Simulation summary

amorphous mixed oxide of indium, gallium and zinc in the atomic proportions 1:1:2, O atom (neighbours Ga at 1.87 Å (which has 4 O), Zn at 2.00 Å (4 O), In at 2.04 Å (4 O); 2.48 Å from the defect) at an O vacancy (charge +2; the missing O was bonded to 1 In, 1 Ga and 1 Zn; nearest metals In at 2.2 Å, Ga at 2.3 Å, Zn at 2.4 Å, Zn at 3.2 Å and Zn at 3.3 Å), 1 eV smearing, energy calibration from the experimental ZnO peak position
functional: r2SCAN with a full core hole
remark: not checked against measurements; a learned potential made the glass
σ_peak (O K-edge absorption, 1st of 3 peaks): 0.40 Mb
peak absorption cross section at the oxygen K edge (2nd peak out of 3): 1.05 Mb
σ_peak (O K-edge XAS, peak 3 of 3): 0.44 Mb

low-density amorphous structure of InGaZnO₄ at 5.24 grams per cubic centimetre, O atom (neighbours Zn at 1.90 Å (which has 4 O), Ga at 1.92 Å (4 O), Zn at 2.02 Å (4 O), Zn at 2.04 Å (4 O)), sample 7, generated by quenching, no defect introduced, smeared by 1 eV, energy axis anchored to the peak position measured for ZnO
functional: r2SCAN with half a core hole
remark: not checked against measurements; a learned potential made the glass
maximum cross section σ_max of the sole O K-edge absorption peak: 1.39 Mb

a-GaZnO (Ga:Zn = 2:1), O atom (neighbours Ga at 1.84 Å (which has 4 O), Ga at 1.87 Å (4 O), Ga at 2.05 Å (5 O), Zn at 2.37 Å (6 O)), sample 3, generated by quenching, no defect introduced, smeared by 1 eV, energy axis anchored to the peak position measured for ZnO
functional: r2SCAN with half a core hole
remark: not checked against measurements; a learned potential made the glass
σ_peak (O K-edge absorption, 1st of 2 peaks): 1.12 Mb
peak absorption cross section at the oxygen K edge (2nd peak out of 2): 1.28 Mb

a-InGaO (In:Ga = 1:5), O atom (of a hydroxyl; neighbours Ga at 2.00 Å (which has 5 O), In at 2.22 Å (6 O), In at 2.32 Å (5 O); H at 0.991 Å; 0.99 Å from the defect) at interstitial H (charge +1; as a hydroxyl; nearest metals Ga at 2.5 Å, Ga at 2.6 Å, In at 2.8 Å, Ga at 2.8 Å and In at 2.9 Å), 1 eV smearing, energy calibration from the experimental ZnO peak position
functional: LAK with a full core hole on r2SCAN geometries
remark: not checked against measurements; a learned potential made the glass
σ_peak (O K-edge absorption, 1st of 2 peaks): 1.17 Mb
peak absorption cross section at the oxygen K edge (2nd peak out of 2): 1.30 Mb

amorphous In-Ga-Zn oxide (In:Ga:Zn = 1:3:2), O atom (neighbours Ga at 1.82 Å (which has 4 O), Zn at 1.94 Å (4 O), In at 2.08 Å (5 O)), defect-free, quenched sample 5, 1 eV broadening, energy scale calibrated to ZnO's measured peak
functional: r2SCAN with a full core hole
remark: not checked against measurements; a learned potential made the glass
maximum cross section σ_max of the sole O K-edge absorption peak: 1.18 Mb

a-GaZnO (Ga:Zn = 5:1), O atom (neighbours Ga at 1.85 Å (which has 4 O), Ga at 1.96 Å (4 O), Zn at 2.01 Å (4 O), Ga at 2.25 Å (5 O); 3.12 Å from the defect) at an O vacancy (charge +2; the missing O was bonded to 1 Ga and 2 Zn; nearest metals Ga at 2.3 Å, Zn at 2.9 Å, Ga at 2.9 Å, Zn at 2.9 Å and Ga at 3.3 Å), 1 eV smearing, energy calibration from the experimental ZnO peak position
functional: r2SCAN with a full core hole
remark: not checked against measurements; a learned potential made the glass
σ_peak (O K-edge absorption, 1st of 4 peaks): 1.42 Mb
peak absorption cross section at the oxygen K edge (2nd peak out of 4): 0.68 Mb
σ_peak (O K-edge XAS, peak 3 of 4): 0.62 Mb
O K-edge XAS peak cross-section (peak 4 of 4): 0.53 Mb

amorphous mixed oxide of indium, gallium and zinc in the atomic proportions 2:1:3, O atom (neighbours Zn at 1.95 Å (which has 4 O), Zn at 2.02 Å (4 O), In at 2.14 Å (5 O), In at 2.35 Å (5 O)), sample 2, generated by quenching, no defect introduced, smeared by 1 eV, energy axis anchored to the peak position measured for ZnO
functional: r2SCAN with half a core hole
remark: not checked against measurements; a learned potential made the glass
σ_peak (O K-edge absorption, 1st of 3 peaks): 1.11 Mb
peak absorption cross section at the oxygen K edge (2nd peak out of 3): 1.19 Mb
σ_peak (O K-edge XAS, peak 3 of 3): 0.67 Mb

amorphous In-Ga-Zn oxide (In:Ga:Zn = 3:1:2), O atom (neighbours Ga at 1.86 Å (which has 4 O), Zn at 1.86 Å (4 O), In at 2.18 Å (6 O)), defect-free, quenched sample 6, 1 eV broadening, energy scale calibrated to ZnO's measured peak
functional: LAK with a full core hole on r2SCAN geometries
remark: not checked against measurements; a learned potential made the glass
σ_peak (O K-edge absorption, 1st of 2 peaks): 1.14 Mb
peak absorption cross section at the oxygen K edge (2nd peak out of 2): 0.75 Mb

amorphous In-Ga-Zn oxide (In:Ga:Zn = 3:2:1), O atom (neighbours Ga at 1.94 Å (which has 5 O), Zn at 1.94 Å (4 O), In at 2.03 Å (5 O)), defect-free, quenched sample 3, 1 eV broadening, energy scale calibrated to ZnO's measured peak
functional: r2SCAN with half a core hole
remark: not checked against measurements; a learned potential made the glass
σ_peak (O K-edge absorption, 1st of 3 peaks): 1.23 Mb
peak absorption cross section at the oxygen K edge (2nd peak out of 3): 0.84 Mb
σ_peak (O K-edge XAS, peak 3 of 3): 0.82 Mb

a-InZnO (In:Zn = 2:1), O atom (neighbours Zn at 1.90 Å (which has 4 O), In at 2.05 Å (5 O), In at 2.13 Å (5 O), Zn at 2.46 Å (5 O)), sample 8, generated by quenching, no defect introduced, smeared by 1 eV, energy axis anchored to the peak position measured for ZnO
functional: LAK with a full core hole on r2SCAN geometries
remark: not checked against measurements; a learned potential made the glass
σ_peak (O K-edge absorption, 1st of 3 peaks): 0.76 Mb
peak absorption cross section at the oxygen K edge (2nd peak out of 3): 0.83 Mb
σ_peak (O K-edge XAS, peak 3 of 3): 0.49 Mb

a-GaZnO (Ga:Zn = 1:2), O atom (neighbours Ga at 1.80 Å (which has 4 O), Ga at 1.89 Å (4 O), Zn at 1.98 Å (4 O)), sample 3, generated by quenching, no defect introduced, smeared by 1 eV, energy axis anchored to the peak position measured for ZnO
functional: LAK with a full core hole on r2SCAN geometries
remark: not checked against measurements; a learned potential made the glass
σ_peak (O K-edge absorption, 1st of 2 peaks): 1.15 Mb
peak absorption cross section at the oxygen K edge (2nd peak out of 2): 0.41 Mb

amorphous In-Ga oxide (In:Ga = 2:1), O atom (neighbours Ga at 1.95 Å (which has 4 O), In at 2.23 Å (6 O), In at 2.24 Å (5 O), In at 2.35 Å (6 O); 2.42 Å from the defect) at an O vacancy (charge 0; the missing O was bonded to 2 In and 1 Ga; nearest metals In at 1.9 Å, In at 2.1 Å, Ga at 2.2 Å, In at 3.6 Å and In at 3.6 Å), 1 eV broadening, energy scale calibrated to ZnO's measured peak
functional: LAK with a full core hole on r2SCAN geometries
remark: not checked against measurements; a learned potential made the glass; it may ionize in a larger cell
σ_peak (O K-edge absorption, 1st of 2 peaks): 1.34 Mb
peak absorption cross section at the oxygen K edge (2nd peak out of 2): 0.73 Mb

amorphous mixed oxide of indium, gallium and zinc in the atomic proportions 10:1:1, O atom (neighbours In at 2.16 Å (which has 6 O), In at 2.16 Å (6 O), In at 2.18 Å (6 O), In at 2.19 Å (5 O); 3.65 Å from the defect) at an O vacancy (charge +2; the missing O was bonded to 2 In and 1 Ga; nearest metals Ga at 2.1 Å, In at 2.4 Å, In at 2.4 Å, Zn at 2.9 Å and In at 3.5 Å), 1 eV smearing, energy calibration from the experimental ZnO peak position
functional: r2SCAN with half a core hole
remark: not checked against measurements; a learned potential made the glass
σ_peak (O K-edge absorption, 1st of 2 peaks): 1.04 Mb
peak absorption cross section at the oxygen K edge (2nd peak out of 2): 1.03 Mb

a-InGaO (In:Ga = 1:2), O atom (neighbours Ga at 1.84 Å (which has 4 O), In at 2.07 Å (5 O), In at 2.16 Å (6 O)), sample 7, generated by quenching, no defect introduced, smeared by 1 eV, energy axis anchored to the peak position measured for ZnO
functional: r2SCAN with half a core hole
remark: not checked against measurements; a learned potential made the glass
σ_peak (O K-edge absorption, 1st of 3 peaks): 1.01 Mb
peak absorption cross section at the oxygen K edge (2nd peak out of 3): 1.06 Mb
σ_peak (O K-edge XAS, peak 3 of 3): 0.89 Mb

a-GaZnO (Ga:Zn = 1:5), O atom (neighbours Zn at 1.91 Å (which has 4 O), Zn at 1.92 Å (4 O), Zn at 2.06 Å (4 O), Zn at 2.08 Å (5 O)), sample 5, generated by quenching, no defect introduced, smeared by 1 eV, energy axis anchored to the peak position measured for ZnO
functional: r2SCAN with half a core hole
remark: not checked against measurements; a learned potential made the glass
σ_peak (O K-edge absorption, 1st of 2 peaks): 1.12 Mb
peak absorption cross section at the oxygen K edge (2nd peak out of 2): 1.00 Mb

a-InGaO (In:Ga = 3:1), O atom (neighbours Ga at 1.91 Å (which has 5 O), In at 2.07 Å (5 O), In at 2.17 Å (5 O); 2.17 Å from the defect) at an O vacancy (charge 0; the missing O was bonded to 3 In and 1 Ga; nearest metals In at 1.8 Å, In at 2.0 Å, Ga at 2.1 Å, In at 2.7 Å and Ga at 3.7 Å), 1 eV smearing, energy calibration from the experimental ZnO peak position
functional: r2SCAN with half a core hole
remark: not checked against measurements; a learned potential made the glass; it may ionize in a larger cell
σ_peak (O K-edge absorption, 1st of 2 peaks): 0.86 Mb
peak absorption cross section at the oxygen K edge (2nd peak out of 2): 0.87 Mb